BaAl2ZrO6 (R32), at 1.5 GPa | GGA-PBEsol | electron effective mass m*: 1.11 m₀
trigonal AlBP2 (P3m1), ε_biax = +2% in the (0001) plane | GGA-PBE | electron effective mass m*: 0.41 m₀
demicheleite-(Br) (BiSBr) (Pnma) | DFT-LDA | electron effective mass m*: 0.37 m₀
cubic Zr3SiO8 (P-43m), uniaxially strained by +3.6% along [110], zero transverse strain | GLLB-SC | electron effective mass m*: 2.60 m₀
Sr3Hf2SnO9 (P-3m1) | r²SCAN | electron effective mass m*: 0.54 m₀
alpha-Ge3N4, uniaxial strain ∥ [0001]: +1% | GGA-PBE | electron effective mass m*: 0.24 m₀
monoclinic OsRuAs4 (P2/m) | GLLB-SC (remark: doubtful) | electron effective mass m*: 0.32 m₀
tetragonal LuCdAlC2 (P-4m2) | GGA-PBE | electron effective mass m*: 0.21 m₀
monoclinic Mg2CdHgTe4 (Cm) | mBJ | electron effective mass m*: 0.20 m₀
trigonal PbZnSSe (P3m1), uniaxial strain ∥ [1-100]: +1.5% | vdW-DF2 (remark: doubtful: the gap is so narrow that the bands may be inverted) | electron effective mass m*: 0.14 m₀
B2NP (P3m1) | DFT-LDA | electron effective mass m*: 0.41 m₀
rhombohedral Sc2YInO6 (R3), ε_biax = +0.5% in the (0001) plane | DFT-LDA | electron effective mass m*: 0.52 m₀
monoclinic Cd4ZnTe5 (Cm), ε_biax = -1.5% in the (001) plane | GGA-PBEsol | electron effective mass m*: 0.06 m₀
tetragonal CsLiZnF4 (P4/mmm), at 6 GPa | GGA-PBEsol | electron effective mass m*: 0.53 m₀
monoclinic Cd2SnZnO4 (Pm) | r2SCAN+D3(BJ) (remark: doubtful: the gap is so narrow that the bands may be inverted) | electron effective mass m*: 0.35 m₀
PbSiCTe (R3m) | MS2 | electron effective mass m*: 0.27 m₀
tetragonal Pb2HfTiO6 (P4/mmm) | optB86b-vdW (remark: doubtful) | electron effective mass m*: 0.76 m₀
Ge2O3 (P21/c) | r²SCAN | electron effective mass m*: 0.88 m₀
monoclinic Ga4AlPSb4 (Cm) | DFT-LDA | electron effective mass m*: 0.04 m₀
trigonal Cd2SSe (P3m1), ε_biax = +0.5% in the (0001) plane | PBE+D4 | electron effective mass m*: 0.08 m₀
rhombohedral Al2PAs (R3m) | GGA-PBEsol | electron effective mass m*: 0.32 m₀
BaSrTi2O6 (Fm-3m), -1.5% uniaxial strain along [111] | GGA-PBEsol | electron effective mass m*: 0.55 m₀
In3P2As (Cm) | GGA-PBEsol (remark: doubtful: the gap is so narrow that the bands may be inverted) | electron effective mass m*: 0.03 m₀
orthorhombic Mo2S3Te (Imm2), uniaxial strain ∥ [100]: -0.8% | DFT-LDA (remark: doubtful: the gap is so narrow that the bands may be inverted) | electron effective mass m*: 0.64 m₀